- SiGe2P3 in P-1: r2SCAN+D3(BJ) mean interatomic distance between germanium and its 4 nearest neighbouring atoms 2.355 Å
- CaZrSiGeO7 in P1: r2SCAN mean interatomic distance between germanium and its 4 nearest neighbouring atoms 1.750 Å
- Sn3Ge2Si3 in Cm: r2SCAN mean interatomic distance between germanium and its 4 nearest neighbouring atoms 2.536 Å, mean interatomic distance between tin and its 4 nearest neighbouring atoms 2.604 Å
- Cs2GeS3 in C2/m: r2SCAN mean interatomic distance between germanium and its 4 nearest neighbouring atoms 2.234 Å
- SnGe3S8 in P1: r2SCAN mean interatomic distance between germanium and its 4 nearest neighbouring atoms 2.228 Å
- Ba2SnGeO6 in P21: r2SCAN mean interatomic distance between germanium and its 4 nearest neighbouring atoms 1.779 Å, mean interatomic distance between tin and its 4 nearest neighbouring atoms 1.998 Å
- SiGe3 in Imm2: r2SCAN mean interatomic distance between germanium and its 4 nearest neighbouring atoms 2.436 Å
- Sr2Ni2Ru2Si3Ge in C2: r2SCAN mean interatomic distance between germanium and its 4 nearest neighbouring atoms 2.417 Å, mean interatomic distance between silicon and its 4 nearest neighbouring atoms 2.327 Å